Simulation summary

cubic HfCu4Pt intermetallic (F-43m); SevenNet-l3i5 (machine-learned potential); formation energy from the elements -0.38 eV/atom
orthorhombic CaMgS2 (calcium magnesium sulfide) (Cmcm); PBEsol; energy relative to the R-3m phase 76.87 meV per atom
Ta2W3Ti2 (R-3m); PBEsol; min. optical phonon freq. at Γ (imag. as negative) 98.26 cm^-1; e-ph resistivity at 300 K (I ∥ ab) 27.29 μΩ cm; phonon-limited resistivity along the c axis at 300 K 28.34 μΩ cm; EPC constant λ 0.825; electronic MFP λ_e (T = 300 K) 2.945 nm
tetragonal CaCdBi intermetallic (I4/mmm); HSE06; formation energy from the elements -0.55 eV/atom
CsK4CuO2Se (P4/mmm), -0.75% uniaxial strain along [001]; r²SCAN; static dielectric constant ε_0 8.0
monoclinic Ag2Ga2GeO6 (C2/m); OFR2; theoretical minimum direct band gap 1.063 eV
Ti2Si3C5 (Imm2); HSE06; m_e* 0.47 m_e
orthorhombic TiNiAl4 intermetallic (Amm2); rMS-RPBEl; mean atomic volume 14.7 Å³ per atom
CaMgTl2I6 (Pm); HISS; theoretical minimum direct band gap 4.175 eV
monoclinic Na2LiN9 (sodium lithium nitride) (C2/m); optB86b-vdW; mean atomic volume 13.2 Å³ per atom
L12 Pd3Sn, +0.75% biaxial strain in the (111) plane; PET-OMAD-S (machine-learned potential); energy relative to the unstrained structure 1.482 meV per atom; mean biaxial stress (tension positive) 1.986 GPa
Sc2MoAl3 (R-3m); HSE06; elastic stiffness c33 243.2 GPa; elastic stiffness c44 82.37 GPa; isotropic Poisson ratio (VRH) 0.227; polycrystalline longitudinal sound velocity 7.290 km s⁻¹; aggregate shear-wave velocity V_S 4.331 km s⁻¹; Debye characteristic temperature from elastic data 544.8 K
rhombohedral Sr3CuAg2As3 (strontium copper silver arsenide) (R32), at 4 GPa; HSE06; electronic density of states near the Fermi level (within about 0.2 eV) 0.059 states/eV per atom
tetragonal NbSi2C3 (I-4m2); r²SCAN; electronic density of states near the Fermi level (within about 0.2 eV) 0.479 states/eV per atom; arithmetic mean of the Voigt and Reuss shear moduli 88.27 GPa; E_VRH 231.9 GPa; elastic stiffness c11 394.7 GPa; elastic stiffness c12 67.09 GPa; elastic stiffness c13 155.9 GPa
trigonal Pt2Ga2Al intermetallic (P-3m1); PET-OMat-S (machine-learned potential); K_0 135 GPa
monoclinic yttrium tantalate (C2/m); PBEsol; min. optical phonon freq. at Γ (imag. as negative) 47.32 cm^-1; mean high-frequency relative permittivity 4.070; average κ_L at 300 K 6.453 W/(m K); average lattice thermal conductivity of the isotopically pure crystal at 300 K 6.456 W/(m K); orientationally averaged refractive index in the long-wavelength limit 2.018
orthorhombic CdHg2Se2Te (Imm2); PET-OMat-S (machine-learned potential); mean atomic volume 32.6 Å³ per atom
tetragonal Co2RuSi2 (cobalt ruthenium silicide) (I4/mmm), -1% biaxial strain in the (001) plane; r2SCAN+rVV10; electronic density of states near the Fermi level (within about 0.2 eV) 1.123 states/eV per atom
hexagonal RbAlSi (rubidium aluminum silicide) (P63/mmc); PET-OMAD-S (machine-learned potential); min. optical phonon freq. at Γ (imag. as negative) 58.80 cm^-1
monoclinic Cu2CdSiO4 (C2/m), on the lattice of Cu2ZnSiO4; PBEsol; min. optical phonon freq. at Γ (imag. as negative) 101.1 cm^-1; mean high-frequency relative permittivity 6.111; orientationally averaged refractive index in the long-wavelength limit 2.472
tetragonal BaTl2Te4 (barium thallium telluride) (P4/nbm); r²SCAN (remark: without LO-TO splitting); highest Γ-point phonon frequency 153 cm^-1
BiTaO4 (I41/a); WC; min. optical phonon freq. at Γ (imag. as negative) 45.16 cm^-1
tetragonal CuGa2AsTe2 (I-4m2); LDA; mean atomic volume 24.7 Å³ per atom
GaAl4N5 (Immm); PBEsol; min. optical phonon freq. at Γ (imag. as negative) 166.6 cm^-1; mean high-frequency relative permittivity 5.612; average κ_L at 300 K 27.97 W/(m K); average lattice thermal conductivity of the isotopically pure crystal at 300 K 28.12 W/(m K); orientationally averaged refractive index in the long-wavelength limit 2.369